Simulation summary

Q: What does transition-state theory on optB88-vdW//r2SCAN+rVV10 give for the reaction C2F3O* → CF3* + CO* at a full inhibitor layer of CF3COOH (bound by CF3COOH → C2OF3* + O* + ½ H2; 3.4 per nm²) on clean (110) facet of W (1.48 nm² cell) (remark: r2SCAN+rVV10 missed its lab check on layers' densities and losses; faster ways of decomposing weren't searched; the product can fall back, so it assumes a further step that takes 1 s; the products may lie far above their lowest places)?
A: The common logarithm of the net per-site reaction rate in s⁻¹ at 150 °C, competition from other reactions ignored is -13.1, the common logarithm of the net per-site reaction rate in s⁻¹ at 250 °C, competition from other reactions ignored is -10.6, the common logarithm of the net per-site reaction rate in s⁻¹ at 350 °C, competition from other reactions ignored is -8.9 and the common logarithm of the net per-site reaction rate in s⁻¹ at 450 °C, competition from other reactions ignored is -7.7.

Q: What does transition-state theory on rev-vdW-DF2//r2SCAN+rVV10 give for the reaction N-H* + MoCp2H2 → N-MoH(C5H5)2* + H2 (MoCp2H2 = bis(cyclopentadienyl)dihydridomolybdenum) at a full inhibitor layer of acetylacetone (enol) (bound by Hacac + NH2* → C5H7O2* + NH3; 3.4 per nm²), less one molecule per cell, on amorphous Si3N4 with 4.3 NH2 and 4.3 NH per nm² (1.16 nm² cell, gas at 10 Pa) (remark: not checked against measurements; a spectator ligand has slipped on or left its metal; an unconfirmed saddle; its edge-sharing tetrahedra may be unusually reactive; one patch of a glass that a learned potential made; the separated products may be too high; the slab has a lower form; with estimated vibrations)?
A: The common logarithm of the net per-site reaction rate in s⁻¹ at 150 °C, competition from other reactions ignored is -32.8, the common logarithm of the net per-site reaction rate in s⁻¹ at 250 °C, competition from other reactions ignored is -26.9 and the common logarithm of the net per-site reaction rate in s⁻¹ at 350 °C, competition from other reactions ignored is -22.8.

Task: estimate the transition-state theory on ωB97M-V//r2SCAN+rVV10 result for the reaction MeSH → SMe* + H* (by S-H scission, opening one of the surface's Si-O bonds; MeSH = methanethiol) on amorphous SiO2 with 4.1 OH per nm² (1.45 nm² cell, gas at 10 Pa) (remark: r2SCAN+rVV10 missed its lab check on sticking probabilities; a lower path may exist; one patch of a glass that a learned potential made; the product can fall back, so it assumes a further step that takes 1 s; the slab has a lower form; with estimated vibrations).
Answer: common logarithm of the net per-site reaction rate in s⁻¹ at 150 °C, competition from other reactions ignored -15.2, common logarithm of the net per-site reaction rate in s⁻¹ at 250 °C, competition from other reactions ignored -14.6, common logarithm of the net per-site reaction rate in s⁻¹ at 350 °C, competition from other reactions ignored -14.4 and common logarithm of the net per-site reaction rate in s⁻¹ at 450 °C, competition from other reactions ignored -14.1

Task: estimate the transition-state theory on rev-vdW-DF2//r2SCAN+rVV10 result for the reaction HfCp(NMe2)3 → C11H22HfN3* + H* (by C-H scission; HfCp(NMe2)3 = (cyclopentadienyl)tris(dimethylamido)hafnium) at a full inhibitor layer of iodoethane (bound by EtI → C2H4* + I* + ½ H2; 2.5 per nm²) on clean (0001) facet of Ru (1.57 nm² cell, gas at 10 Pa) (remark: not checked against measurements; a product has no bond to the surface, and might desorb; an unconfirmed saddle; assumes that the H is carried off; with estimated vibrations).
Answer: common logarithm of the net per-site reaction rate in s⁻¹ at 150 °C, competition from other reactions ignored -6.2, common logarithm of the net per-site reaction rate in s⁻¹ at 250 °C, competition from other reactions ignored -6.4 and common logarithm of the net per-site reaction rate in s⁻¹ at 350 °C, competition from other reactions ignored -6.4